* monoclinic Pd(NO3)2 (palladium dinitrate) (space group P2_1/c, No. 14): r2SCAN+rVV10 mass-specific isochoric heat capacity at 298 K 0.587 J/g·K
* orthorhombic Mo2C (molybdenum hemicarbide) (space group Pnnm, No. 58): r²SCAN average on-site force constant of Mo 249 N/m, average on-site force constant of C 265 N/m
* In5S5Br (space group Pmn21): r²SCAN static εr 25.8
* tetragonal MgHg2CdTe4 (space group I-42m, No. 121), p-type transport: HSE06+SOC Seebeck coefficient at 300 K and a carrier concentration of 1e+18 cm⁻³ 466 uV/K, Seebeck coefficient at 300 K and a carrier concentration of 1e+19 cm⁻³ 273 uV/K, Seebeck coefficient at 300 K and a carrier concentration of 1e+20 cm⁻³ 107 uV/K, Seebeck coefficient at 300 K and a carrier concentration of 1e+21 cm⁻³ 31 uV/K
* fergusonite lutetium orthoniobate: r²SCAN static εr 20.1; vs experiment: static permittivity = 17.4 (ceramic, microwave frequency (GHz))
* monoclinic Ag2NiPdO4 (space group P2/m, No. 10), at 300 kelvin: r2SCAN+U size of cubic forces relative to harmonic forces in per cent for classical thermal motion 16, percent 4-phonon contribution to τ⁻¹ of heat-carrying phonons 19, tunnelling contribution as a percentage of thermal conductivity 1
* Hg2ZnS3 (space group P3m1): r²SCAN volume 23.7 Å³/atom
* monoclinic NaBe2(BO3)F2 (sodium beryllium fluoroborate) (space group C2, No. 5): r²SCAN (remark: has imaginary modes) optical dielectric constant 2.13, refr. index 1.46, birefringence 0.088, normal-incidence reflectance below the band gap 0.035, optical polarizability 6.15 Å³ per formula unit, max. polar LO freq. 1426 cm⁻¹